Calculated properties

When orthorhombic Ge2S3Zn (Imm2) is calculated with r²SCAN, the crystallographic density D_x is 3.50 g cm⁻³, the energy relative to competing phases is 92 meV atom⁻¹ and the cohesive energy per atom is 3.43 eV/atom. We ran GGA-PBEsol on La2BiTaO7 (C2221) and found that its crystallographic density D_x is 7.79 g cm⁻³ and its energy relative to competing phases is 15 meV atom⁻¹. Experimentally, Ga2O3 (α, corundum, R-3c) has a density of 6.4666 g/cm³. When monoclinic gallium oxide (C2/c) is calculated with HSE, the crystallographic density D_x is 6.00 g cm⁻³ and the energy relative to competing phases is 34 meV atom⁻¹. When rhombohedral Al3C3Lu (R3m) is calculated with r²SCAN, the crystallographic density D_x is 5.71 g cm⁻³, the energy relative to competing phases is 12 meV atom⁻¹ and the cohesive energy per atom is 5.88 eV/atom. When monoclinic B2O4Ra (C2/m) is calculated with r²SCAN+rVV10, the crystallographic density D_x is 5.94 g cm⁻³, the energy relative to competing phases is 7 meV atom⁻¹ and the cohesive energy per atom is 6.57 eV/atom. When tetragonal BLi2Pt2 (P4/mbm) is calculated with r²SCAN, the crystallographic density D_x is 10.15 g cm⁻³, the energy relative to competing phases is -78 meV atom⁻¹, the cohesive energy per atom is 4.78 eV/atom and the electronic density of states at the Fermi level N(E_F) is 0.17 per eV per atom. When cubic CaLaTl2 (Fm-3m) is calculated with r²SCAN, the crystallographic density D_x is 8.08 g cm⁻³, the energy relative to competing phases is -10 meV atom⁻¹, the cohesive energy per atom is 3.09 eV/atom and the electronic density of states at the Fermi level N(E_F) is 0.71 per eV per atom. We ran r²SCAN on monoclinic Al4B2Mg2O11 (C2/c) and found that its crystallographic density D_x is 3.44 g cm⁻³, its energy relative to competing phases is 147 meV atom⁻¹ and its cohesive energy per atom is 6.19 eV/atom. When orthorhombic MnTh3 (Cmcm) is calculated with r²SCAN, the crystallographic density D_x is 10.94 g cm⁻³, the energy relative to competing phases is 103 meV atom⁻¹, the cohesive energy per atom is 5.17 eV/atom and the electronic density of states at the Fermi level N(E_F) is 1.27 per eV per atom. As measured, SiC (P63mc) has a density of 3.2 g/cm³ (2H wurtzite, single crystal, X-ray density, X-ray diffraction). As measured, SiC (3C, F-43m) has a cohesive energy of 1239.9 kJ/mol (298 K, enthalpy of atomisation from thermochemical data). When 2H-silicon carbide is calculated with r²SCAN+rVV10, the crystallographic density D_x is 3.23 g cm⁻³, the energy relative to competing phases is -319 meV atom⁻¹ and the cohesive energy per atom is 6.58 eV/atom. We ran r²SCAN on orthorhombic BeMgO12P4 (C222_1) and found that its crystallographic density D_x is 2.51 g cm⁻³, its energy relative to competing phases is 40 meV atom⁻¹ and its cohesive energy per atom is 5.46 eV/atom. When monoclinic Ag2Al2STe3 (C2) is calculated with r²SCAN+rVV10, the crystallographic density D_x is 5.14 g cm⁻³, the energy relative to competing phases is 37 meV atom⁻¹ and the cohesive energy per atom is 3.55 eV/atom.